First-principles data

With rev-vdW-DF2, we obtain for the elementary step BH2Cl* + * → BH2* + Cl* on Ni(111) a transition-state B–Cl bond length for the bond being broken of 2.06 Å, a ν_imag of the transition state (magnitude, slab frozen) of 98 cm-1, a net Bader charge of the adsorbate at the transition state of -0.41 e and a ZPVE correction to the forward barrier height of -0.02 eV.